Simulation summary

r2SCAN predicts that a fluorine-on-nitrogen substitution complexed with a fluorine-on-nitrogen substitution in α-GaN (charge +2, C1 symmetry, local vibrational mode: the highest of 2, in a phonon gap) has a proportion of the vibrational mode's kinetic energy carried by the defect F with the smaller separation from its closest Ga of 0.59, a fractional contribution to the mode kinetic energy from a Ga neighbour 2.02 Å away from the F of the defect of 0.11, a modal KE fraction on the defect F with the larger d_min(F–Ga) of 0.08, a fractional contribution to the mode kinetic energy from a Ga neighbour 2.11 Å away from the F of the defect of 0.04 and an angle of the mode eigenvector to the c axis at the defect fluorine atom lying closer to its nearest gallium neighbour of 71 degrees.
one-shot HSE06 on r²SCAN+rVV10 orbitals and geometries predicts that a free-standing (110) film of 16 cation layers cut from rock salt (Fm-3m) AlN (bare) (remark: not checked against measurements) has an E_surf (mean of both faces) of 3.53 J m⁻², an E_rel (ref. bulk WZ, P63mc) of 630.4 meV per cation and an energy of the crystal that it was cut from relative to the bulk wurtzite (P63mc) phase of 314.4 meV per cation.
ωB97M-V/C-PCM//B3LYP-D4 gives the Ge(GeH3)2F-GeH3 + HF reaction in water (Ge-Ge cleavage, Ge cluster model) (reactants plus 3 explicit H2O, etchant conc. 1 M, direct non-adduct route) (remark: this method missed its lab check; the change with temperature is unreliable; ωB97M-V's barriers for Ge and SiGe are far above those from measured etch rates) a log10 of the pseudo-first-order Eyring rate constant per bond in s⁻¹ at 80 °C and 1 mol/L etchant of -13.2.
PBEsol on r²SCAN+rVV10 geometries predicts that a slab model of the monoclinic ZrO2 (011) surface (P21/c, free-standing, 8 cation layers) (adsorbate density 1 HCl/38 Å² on each face) (remark: not checked against measurements) has an E_surf (mean of both faces, relative to the crystal and free HCl at 0 K) of 0.46 J m⁻², an excess energy over the bulk monoclinic (P21/c) polymorph and free HCl molecules at 0 K of 135.8 meV per cation and an E_ads per HCl on the clean slab (negative if exothermic) of -2.442 eV.
r²SCAN-D4//ωB97X-D3(BJ) predicts that the gas-phase dissociation YH(NHMe)2 → YH(NHMe) + NHMe (remark: not checked against measurements) has a bond strength (BDE, 0 K) of 3.72 eV.
rev-vdW-DF2 gives Al(Me-amd)(CH3)2* → Al(CH3)2* + Me-amd* on Al/Ir-terminated IrAl(110) (Me-amd: N,N'-dimethylacetamidinate) a breaking Al-N bond distance at the TS of 3.52 angstrom, an absolute value of the transition-state imaginary frequency, frozen slab of 17 cm^-1, a Bader charge on the adsorbate in the transition state (net) of 0.04 e and an E_ZPE(TS) − E_ZPE(IS) of -0.06 eV.
PBE0-D4//rev-vdW-DF2 predicts that the sublimation Zn2(C5Me5)2(s) → Zn2(C5Me5)2(g) (molecular crystal, space group P-1, 2 formula units per primitive cell) (remark: the same calculation in rev-vdW-DF2 missed its lab check on differences between like compounds) has a static-lattice sublimation energy of 115.5 kJ/mol, a latent heat of sublimation at 298 K of 112.0 kJ/mol and a D4 dispersion correction to the static sublimation energy of 146.4 kJ/mol.
r²SCAN + Boltzmann transport with a constant relaxation time predicts that BaAl2 in Fd-3m (r2SCAN structure) (remark: this method missed its lab check on Hall coefficients for a constant mean free path; the mean Hall coefficient's sign depends on the scattering that is assumed) has an ordinary low-field Hall coefficient RH at 295 K (negative for electrons) of -0.377 ×10⁻¹⁰ m³/C.